Calculated properties

At the transition-state theory on HSE06-D3(BJ)//r2SCAN+rVV10 with a CCSD(T) cluster correction level, the reaction Ge-O-H* + InMe3 → Ge-O-InMe2* + CH4 (next cycle's ligand exchange; following O-H* + GeCl4 → O-GeCl3* + HCl and then O-GeCl3* + H2O → O-GeCl2(OH)* + HCl and then O-GeCl2(OH)* + H2O → O-GeCl(OH)2* + HCl and then O-GeCl(OH)2* + H2O → O-Ge(OH)3* + HCl; the grafted Ge is bonded to one O of the surface) on hydroxylated α-cristobalite SiO2(101) (single silanols, 4.9 OH/nm²) (A_cell = 1.63 nm²) (remark: r2SCAN+rVV10 missed its lab check on barriers) shows a base-10 log of the elementary-step rate constant, in s⁻¹, from the adsorbed initial state at 300 °C of 6.1 and a base-10 log of the elementary-step rate constant, in s⁻¹, from the adsorbed initial state at 400 °C of 7.1.